Simulation summary

## adlayer of hfac on Al/Cu-terminated η2-CuAl(001) (axes b < c < a), 1.48 nm² cell, hfac: hexafluoroacetylacetonate
RPBE//rev-vdW-DF2 results
remark: not checked against measurements; at best metastable in rev-vdW-DF2; a forced packing, past saturation
average formation energy ΔE_form per adsorbed species at 3.4 adsorbates/nm², with gaseous H2O, CH4, HF and H2 as references: 11.47 eV

## MeCp overlayer on Ir(100), slab area 1.19 × 10⁻¹⁴ cm² per cell
r²SCAN+rVV10//rev-vdW-DF2 results
remark: not checked against measurements
E_form per adsorbate (mean, 0.8 nm⁻², reference states CH4(g), H2(g)): 3.74 eV
E_form per adsorbate (mean, 1.7 nm⁻², reference states CH4(g), H2(g)): 3.79 eV
E_form per adsorbate (mean, 2.5 nm⁻², reference states CH4(g), H2(g)): 4.02 eV
E_form per adsorbate (mean, 3.4 nm⁻², reference states CH4(g), H2(g)): 4.35 eV

## adlayer of atomic Al on Al-terminated D023-ZrAl3(110), slab area 1.47 × 10⁻¹⁴ cm² per cell
r²SCAN+rVV10//rev-vdW-DF2 results
remark: not checked against measurements
average formation energy per adsorbate with respect to solid Al, 0.7 adsorbates/nm²: 0.05 eV
average formation energy per adsorbate with respect to solid Al, 2.0 adsorbates/nm²: 0.06 eV
average formation energy per adsorbate with respect to solid Al, 16.3 adsorbates/nm²: 0.02 eV

## adsorbed layer of CH3C on Al-terminated NiAl(100), slab area 1.0 × 10⁻¹⁴ cm² per cell
rev-vdW-DF2 results
remark: not checked against measurements; the surface itself rearranges
E_form per adsorbate (mean, 9.0 nm⁻², reference states CH4(g), H2(g)): 2.18 eV

## an adlayer of CH3C on Al/Ru-terminated RuAl(110), 1.01 nm² cell
RPBE//rev-vdW-DF2 results
remark: not checked against measurements; a forced packing, past saturation
E_form per adsorbate (mean, 11.8 nm⁻², reference states CH4(g), H2(g)): 3.40 eV

## surface-bound Al(CH3) on the (100) facet of rhodium, slab area 1.16 × 10⁻¹⁴ cm² per cell
rev-vdW-DF2 results
remark: not checked against measurements; lies above a mixture of thinner and denser layers in rev-vdW-DF2
average formation energy per adsorbate with respect to solid Al, CH4 gas and H2 gas, 3.4 adsorbates/nm²: -1.87 eV
average formation energy per adsorbate with respect to solid Al, CH4 gas and H2 gas, 5.2 adsorbates/nm²: -1.90 eV